Simulation summary

Task: estimate the r2SCAN-L result for TaWTi2C4 (Pmm2, no. 25).
Answer: formation energy -0.2 eV/atom

Task: estimate the LDA result for HfSi2GeO8 (Cmm2, no. 35) (remark: doubtful: it includes the strain energy of another functional's geometry).
Answer: formation energy -3.0 eV/atom